Formula, Symmetry, System, Method, Remark, Result, expt.
Sc2PBrCl2, P4/mmm, -, PET-MAD-S 1.6 (machine-learned potential), -, heat of formation -1.8 eV per atom, -
Hf2IrPtSi2, Pmc21, "neutral vacancy on the silicon sublattice (site 2 of 2), 24-site supercell, all Δμ = 0 relative to the elemental phases", PET-MAD-S 1.6 (machine-learned potential), -, formation enthalpy 2.6 eV, -
SnGe, P63/mmc, -, DFT-PBE, -, unit cell dimension a 4.100 Å; c 6.903 Å; D_calc 6.322 g/cc; mean nearest-neighbour (NN) spacing 2.930 Å; minimum nearest-neighbour distance 2.930 Å, -
InAlN2, Pmc21, "(010) surface, 17.4 Å slab", HSE06@PBE, -, computed lowest direct band-gap energy E_dir 2.109 eV, "Al0.5In0.5N (alloy, wurtzite, P63mc): optical gap 2.56 eV (film, sputtered on sapphire, degenerate n-type 10^20-10^21 cm-3, Burstein-Moss shifted)"
Al4C2Si, R-3m, "(11-20) surface, 7.1 Å slab", vdW-DF-cx, -, computed lowest direct band-gap energy E_dir 0.565 eV, -
GaAlO3, R-3, -, PET-MAD-S 1.6+D3(BJ) (machine-learned potential), -, volume 9 Å³/atom, -
Nb5Se4, I4/m, "neutral vacancy on the niobium sublattice (12-fold site), Nb-rich case, periodic cell with 27 atoms", DFT-PBEsol, -, formation enthalpy 1.9 eV, -
6H-zinc sulfide, P63mc, -, DFT (LDA), -, computed lowest direct band-gap energy E_dir 2.082 eV, band gap 3.84 eV (6H)
Hf4CN3, R-3m, "neutral N vacancy (site 1 of 2), 32-atom cell, from the pure elements", DFT-PBEsol, -, formation enthalpy 3.5 eV, -
MnFeNi, P3m1, "neutral iron on the manganese site, 27-atom simulation cell", DFT-PBEsol, "doubtful: the cells may be in different spin or electronic states, so their differences needn't come from the stated change", "near-Fermi-level density of states (DOS, window half-width ≈ 0.4 eV) 1.387 states/eV per atom; spin polarisation in the vicinity of the Fermi level 0.84 %; cell spin magnetic moment 2.388 μ_B; largest local spin magnetic moment μ_spin 0.973 μ_B", -
SrZn2Ag, P4/mmm, "(110) surface, 12.1 Å film", DFT-PBE, doubtful: it includes the strain energy of another functional's geometry, surface energy per unit area 0.2 J/m^2, -
MnPdGe, P-62m, "(10-10) surface, 4.1 Å slab", DFT-PBEsol, -, vacuum work function 4.5 eV, -